Relaxed structures from a DFT study of the aqueous cleavage of the In-N bond of InF2(H2O)-NHIn(OH)2(H2O) (a cluster model of InN) by water; 3 further explicit waters, hydrolysis

They can include metastable forms and fragments. Learned potentials proposed many of the starting structures.

The reactants' complex (2 F, 15 H, 2 In, 1 N and 8 O atoms, singlet), relaxed in B3LYP-D4 in a continuum of water:
28
pbc="F F F"
O 0.126 -3.81 0.929
In 0.128 -1.904 0.16
O 2.338 -1.456 0.554
O 0.496 -1.575 -1.877
N -0.283 -0.073 1.216
In 0.439 1.749 0.19
O 0.557 0.984 -1.941
F -1.593 2.227 -0.224
F 0.999 3.635 -0.482
O -2.101 -2.144 -0.39
O -2.984 0.231 -1.172
O 0.234 2.861 2.244
O 2.44 1.087 0.552
H 0.986 -3.988 1.338
H 2.923 -1.837 -0.119
H 0.511 -0.044 -1.983
H -0.233 -1.922 -2.413
H 0.16 -0.117 2.139
H -0.174 1.31 -2.488
H -1.288 0.009 1.391
H -2.465 -1.254 -0.679
H -2.656 -2.435 0.352
H -2.448 0.996 -0.825
H -2.946 0.309 -2.137
H 0.629 2.379 2.99
H 0.678 3.726 2.237
H 3.062 1.48 -0.077
H 2.468 -0.426 0.512

The products' complex (2 F, 15 H, 2 In, 1 N and 8 O atoms, singlet), relaxed in B3LYP-D4 in a continuum of water:
28
pbc="F F F"
O 0.922 -3.796 0.226
In 0.3 -1.856 -0.023
O 2.309 -1.151 -0.728
O -0.43 -1.125 -1.826
N 0.456 -0.539 1.732
In 0.686 2.53 -0.488
O -0.379 1.405 -2.131
F 1.629 3.673 0.99
F 0.351 4.191 -1.656
O -1.898 -2.201 0.572
O -2.877 0.23 0.309
O -0.817 1.826 0.784
O 2.385 1.383 -0.914
H 0.167 -4.347 0.483
H 2.357 -0.116 -0.789
H -0.396 0.382 -2.009
H -1.346 -1.413 -1.955
H 0.004 -0.943 2.556
H 0.019 1.567 -3
H -0.015 0.365 1.508
H -2.35 -1.3 0.538
H -2.011 -2.529 1.478
H -2.124 0.869 0.489
H -3.592 0.496 0.905
H 1.429 -0.336 1.979
H -0.955 2.445 1.516
H 3.139 1.712 -0.401
H 3.035 -1.424 -0.146

The products' complex (2 F, 15 H, 2 In, 1 N and 8 O atoms, singlet), relaxed in B3LYP-D4 in a continuum of water:
28
pbc="F F F"
O -1.455 -0.15 1.569
In 0.381 0.775 2.019
O -0.162 -2.266 -3.245
O -0.313 2.483 0.689
N 0.92 -1.074 3.271
In -0.807 -0.195 -2.39
O -0.987 -1.454 -0.555
F -0.265 0.565 -4.25
F -2.714 -0.758 -2.99
O 1.913 0.442 0.62
O 0.636 2.185 3.515
O 1.328 -0.049 -1.786
O -1.301 1.647 -1.489
H -2.118 0.52 1.344
H -0.303 -2.336 -4.204
H -1.659 -2.147 -0.65
H 0.391 3.112 0.466
H 0.263 -1.201 4.045
H -1.22 -0.927 0.309
H 1.858 -1.015 3.677
H 1.816 0.599 -2.316
H 2.536 -0.235 0.924
H 1.003 1.764 4.307
H -0.706 2.147 -0.209
H 0.889 -1.927 2.705
H 1.551 0.156 -0.789
H -2.261 1.77 -1.47
H 0.787 -2.43 -3.116
